Calculated properties

Within DFT (r2SCAN), hafnium thallium carbide (Hf2TlC) (P6_3/mmc) is found to have a density of states N(E) averaged over approximately E_F ± 0.2 eV of 0.230 states/eV per atom.

RhPdAs (P-62m) (+1% uniaxial strain along [0001]) was studied in r2SCAN-L, where its density of states N(E) averaged over approximately E_F ± 0.2 eV equals 0.286 states/eV per atom.

Pt2In intermetallic (Fm-3m) (under an applied pressure of 15 GPa) was studied in r2SCAN+SOC, where its density of states N(E) averaged over approximately E_F ± 0.2 eV equals 0.266 states/eV per atom, its Fermi-surface average of v_F equals 9.922 10⁵ m/s and its enthalpy difference with respect to the P63/mmc structure equals 418.4 meV/atom.

titanium bismuth antimonide (Ti2BiSb3) (Fmm2) (ε_biax = +0.5% in the (001) plane) was studied in HSEsol, where its density of states N(E) averaged over approximately E_F ± 0.2 eV equals 0.195 states/eV per atom.

Ni3Pt4Cu intermetallic (P4/mmm) (uniaxial [001] strain of +2%) was studied in DFT (r2SCAN), where its density of states N(E) averaged over approximately E_F ± 0.2 eV equals 0.899 states/eV per atom, its spin polarization near the Fermi level equals -58.66 % and its maximum site-projected spin moment equals 1.010 μB.

Ru2Al3 intermetallic (I4/mmm) (ε_biax = -0.5% in the (001) plane) was studied in DFT (PBEsol), where its density of states N(E) averaged over approximately E_F ± 0.2 eV equals 0.274 states/eV per atom, its strain energy equals 0.846 meV/atom and its half-trace of the in-plane stress tensor (compression negative) equals -1.898 GPa.

Within WC, Hf3Se2Te4 (P-3m1) is found to have a density of states N(E) averaged over approximately E_F ± 0.2 eV of 0.270 states/eV per atom.

Within DFT (r2SCAN), cesium indium bismuth sulfide (Cs2In2Bi2S) (I4/mmm) is found to have a density of states N(E) averaged over approximately E_F ± 0.2 eV of 0.447 states/eV per atom.

Within rev-vdW-DF2, BaCu2Bi4 intermetallic (Cmmm) (cell parameters taken from BaAu2Bi4) (remark: doubtful) is found to have a density of states N(E) averaged over approximately E_F ± 0.2 eV of 0.489 states/eV per atom.

Hf3Ru4Al intermetallic (R-3m) was studied in DFT-LDA, where its density of states N(E) averaged over approximately E_F ± 0.2 eV equals 0.406 states/eV per atom.

zirconium cobalt nickel germanide (Zr2CoNi3Ge3) (Amm2) (ε_biax = +2% in the (001) plane) was studied in hybrid DFT (HSE06), where its density of states N(E) averaged over approximately E_F ± 0.2 eV equals 0.436 states/eV per atom, its strain energy equals 11.97 meV/atom and its half-trace of the in-plane stress tensor (compression negative) equals 6.621 GPa.

Sc5BiSe4 (Immm) was studied in SCAN+rVV10, where its density of states N(E) averaged over approximately E_F ± 0.2 eV equals 0.554 states/eV per atom.

Within DFT-LDA, molybdenum rhenium selenide (MoReSe4) (P-6m2) is found to have a density of states N(E) averaged over approximately E_F ± 0.2 eV of 0.628 states/eV per atom and a maximum site-projected spin moment of 0.000 μB.

Within DFT (PBEsol), V4Mo3Ru2 (P-3m1) is found to have a density of states N(E) averaged over approximately E_F ± 0.2 eV of 0.706 states/eV per atom.

YAuGa intermetallic (C2/m) was studied in r2SCAN+rVV10, where its density of states N(E) averaged over approximately E_F ± 0.2 eV equals 0.347 states/eV per atom.

YZnIn (P63/mmc) was studied in AM05, where its density of states N(E) averaged over approximately E_F ± 0.2 eV equals 0.574 states/eV per atom.